Calculated properties

* α-titanium aluminium carbide 312, Mg substitutional on Ti (6-fold site), 1 in every 24 substituted: r²SCAN+SOC N(E) within ~0.4 eV of E_F 0.291 states/eV per atom
* Ca3La3Sn4 in No. 38, Y substitutional on La (site 1 of 2), 1 in every 9 substituted: r²SCAN+D3(BJ)+SOC N(E) within ~0.4 eV of E_F 0.552 states/eV per atom
* Ti4GaGe7 in No. 5: DFT (r2SCAN) N(E) within ~0.4 eV of E_F 0.272 states/eV per atom
* Mg2Fe3P in No. 166, Zn substitutional on Fe, 1 in every 12 substituted: HISS (remark: not the ground state) N(E) within ~0.4 eV of E_F 0.218 states/eV per atom, spin polarization P close to the Fermi level 4.63 %, cell spin magnetic moment 31.05 μB, maximum atom-resolved spin moment 3.033 μB
* Hf5In3 in No. 65, neutral In-site vacancy (next to 10 Hf and 2 In), calculated in a cell of 32 atoms: DFT (r2SCAN) N(E) within ~0.4 eV of E_F 0.801 states/eV per atom
* Hf2CrSi2 in No. 127, Ti substitutional on Cr, 1 in every 6 substituted: DFT (r2SCAN) N(E) within ~0.4 eV of E_F 0.455 states/eV per atom
* NbW4Mo in Amm2: DFT (PBEsol) N(E) within ~0.4 eV of E_F 0.438 states/eV per atom
* LaPt4Ag in F-43m, Cd substituting for Ag, 1 in 4: r²SCAN-L N(E) within ~0.4 eV of E_F 0.561 states/eV per atom
* ordered CdS0.2Te0.4Se0.4 in No. 8: rMS-RPBEl N(E) within ~0.4 eV of E_F 0.221 states/eV per atom
* Hf3Zr3CN3 in No. 8, neutral antisite Zr on the Hf sublattice (next to 3 C and 3 N), calculated in a cell of 30 atoms: DFT (r2SCAN) N(E) within ~0.4 eV of E_F 0.478 states/eV per atom
* Ni2SnAs in Pmmn: DFT (PBEsol) N(E) within ~0.4 eV of E_F 0.518 states/eV per atom
* Co2PtNi in No. 123, neutral antisite Co on the Pt sublattice, calculated in a cell of 32 atoms: DFT (PBEsol) N(E) within ~0.4 eV of E_F 1.139 states/eV per atom, spin polarization P close to the Fermi level -60.65 %, cell spin magnetic moment 38.23 μB, maximum atom-resolved spin moment 1.803 μB
* La2Cu4Ga3Sn in No. 115, neutral antisite Cu on the Ga sublattice (5-fold site), calculated in a cell of 30 atoms: r²SCAN+SOC N(E) within ~0.4 eV of E_F 0.509 states/eV per atom
* Y2Sc4Ge3O2 in I4/mmm: r²SCAN+rVV10 N(E) within ~0.4 eV of E_F 0.484 states/eV per atom
* Ge4C in No. 2, Bi substitutional on Ge (site 1 of 4), 1 in every 24 substituted: GFN1-xTB (tight binding) (remark: doubtful: this method may have relaxed the cell to another structure than the given one) N(E) within ~0.4 eV of E_F 0.248 states/eV per atom
* Fe2PtNi5 in R3m: r²SCAN+rVV10 N(E) within ~0.4 eV of E_F 0.972 states/eV per atom, spin polarization P close to the Fermi level -69.97 %, maximum atom-resolved spin moment 3.038 μB
* CaNi5Al7 in C2: DFT-LDA N(E) within ~0.4 eV of E_F 0.483 states/eV per atom
* Sn2Pt3S2Se8 in No. 156, Br substitutional on S (next to 3 Pt), 1 in every 6 substituted: rVV10 N(E) within ~0.4 eV of E_F 0.283 states/eV per atom
* Bi2O2Te in I4/mmm, Sr substituting for Bi, 1 in 10: DFT (PBEsol) N(E) within ~0.4 eV of E_F 0.172 states/eV per atom
* MnFeNi2 in No. 123: DFT (r2SCAN) N(E) within ~0.4 eV of E_F 0.648 states/eV per atom, maximum atom-resolved spin moment 3.400 μB
* Hf5TaC4N2 in No. 164: r²SCAN+D3(BJ)-ATM N(E) within ~0.4 eV of E_F 0.177 states/eV per atom
* MgTiTa in P4/nmm, Al substituting for Mg, 5.56% Al: DFT (PBEsol) N(E) within ~0.4 eV of E_F 0.986 states/eV per atom
* AlB2-type ZrB2 in P6/mmm, S substituting for B, 1 in 16: mBEEF N(E) within ~0.4 eV of E_F 0.255 states/eV per atom
* BaCuBi in No. 187, neutral Bi-site vacancy, calculated in a cell of 24 atoms: DFT (PBEsol) N(E) within ~0.4 eV of E_F 0.500 states/eV per atom
* Sr2CuZn7 in No. 21, Li substitutional on Zn (site 4 of 5), 1 in every 21 substituted: DFT (PBEsol) N(E) within ~0.4 eV of E_F 0.527 states/eV per atom
* Sc2Hf2Ir3 in No. 12: DFT (PBEsol) N(E) within ~0.4 eV of E_F 0.407 states/eV per atom
* Ni6SbTe2 in No. 107, Se substitutional on Te (8-fold site), 1 in every 8 substituted: DFT (r2SCAN) N(E) within ~0.4 eV of E_F 0.683 states/eV per atom
* CoTi2Si2 in No. 127, neutral antisite Co on the Si sublattice, calculated in a cell of 30 atoms: HSE12s N(E) within ~0.4 eV of E_F 0.317 states/eV per atom
* TiCrIr6 in P-6m2, Fe substituting for Ir (site 2 of 2), 1 in 18: HSEsol N(E) within ~0.4 eV of E_F 0.528 states/eV per atom, spin polarization P close to the Fermi level 13.18 %, cell spin magnetic moment 8.35 μB, maximum atom-resolved spin moment 3.503 μB
* Ti2W5C3N4 in P3m1: DFT (PBEsol) N(E) within ~0.4 eV of E_F 0.374 states/eV per atom, shear modulus (VRH average) 222.0 GPa, E_VRH 550.8 GPa, single-crystal elastic constant C11 649.9 GPa, single-crystal elastic constant C12 213.0 GPa, single-crystal elastic constant C13 167.8 GPa
* InCu3O2 in Ibam, neutral Cu-on-In antisite, 36-atom cell: DFT (r2SCAN) N(E) within ~0.4 eV of E_F 0.126 states/eV per atom
* AgCu4 in No. 139: DFT (r2SCAN) N(E) within ~0.4 eV of E_F 0.271 states/eV per atom